K3AuSn4 (Pmmn), (010) surface; r2SCAN+rVV10; surface energy γ 0.33 J/m2
MnP-type nickel monosilicide(111), spin-paired calculation; r2SCAN; surface energy γ 1.81 J/m2
neodymium(III) carbodiimide(100) (C2/m); r2SCAN+rVV10; surface energy γ 0.62 J/m2
Fe-Sn compound Fe5Sn (P-3m1), (01-12) surface plane; r2SCAN+rVV10; surface energy γ 2.12 J/m2
LiTbS2 (R-3m), (0001) surface; r2SCAN; surface energy γ 0.37 J/m2
barium iron fluoride BaFeF4 (Cmc21), (010) surface plane; r2SCAN+rVV10; surface energy γ 0.49 J/m2
scandium molybdenum nitride Sc3MoN4 (P2/c), (10-1) surface plane; r2SCAN; surface energy γ 1.40 J/m2
SrCa4(PO4)3F(11-20) (P63); r2SCAN; surface energy γ 0.92 J/m2
Ru2GeP(10-1) (P21/m); r2SCAN; surface energy γ 1.75 J/m2
TeI3Cl (Pmn21), (010) surface; r2SCAN+rVV10; surface energy γ 0.09 J/m2
FeSbSe (P21/c), (010) surface, no spin; r2SCAN+rVV10; surface energy γ 1.24 J/m2
BaSn(PO4)2(201) (C2/m); r2SCAN+rVV10; surface energy γ 0.89 J/m2
Ba4GaO (Cmcm), (021) surface; r2SCAN; surface energy γ 0.20 J/m2
ordered Sc3.5In1.5N(001) (I4/mmm); r2SCAN; surface energy γ 0.68 J/m2
TaSbO4(010) (P-1); r2SCAN; surface energy γ 0.67 J/m2
barium cerium indium oxide Ba4Ce2In2O11 (Pm), (11-1) surface plane; r2SCAN (remark: may be polar); surface energy γ 0.93 J/m2